Computed values

formula & symmetry & case & functional & remark & result \\
\hline
Ag2NiSn & Pmmn & - & TPSS & - & theoretical band-gap energy 0.00 eV \\
ordered In0.5Ga0.5As & P3m1 & - & DFT (PBE) & - & mean atomic volume 26.7 Å^3/atom \\
ordered MoS0.5Se1.5 & - & two-dimensional crystal, under an in-plane biaxial strain of -0.75% & DFT (PBEsol) & doubtful & CBM depth below vacuum 4.02 eV \\
ZnSiN2 & P3m1 & +1% uniaxial strain along [0001] & hybrid DFT (HSE06) & - & theoretical band-gap energy 1.81 eV \\